Computed values

1. amorphous InGaZnO4 of low density (5.53 g/cm³), O atom (neighbours Ga at 1.86 Å (which has 4 O), In at 2.10 Å (4 O), In at 2.12 Å (5 O); 2.66 Å from the defect) at an O vacancy holding one H (charge 0; as H on metal; the missing O was bonded to 1 In, 1 Ga and 1 Zn; nearest metals Ga at 1.7 Å, Zn at 2.2 Å, In at 2.3 Å, Ga at 2.8 Å and Ga at 3.3 Å): r²SCAN (remark: not checked against measurements; a learned potential made the glass; it may ionize in a larger cell; this form is never the stable one in HSE06) isotropic ¹⁷O hyperfine coupling -83.0 MHz, principal ¹⁷O hyperfine value (smallest in size) -71.0 MHz, principal ¹⁷O hyperfine value (middle in size) -71.0 MHz, principal ¹⁷O hyperfine value (largest in size) -105 MHz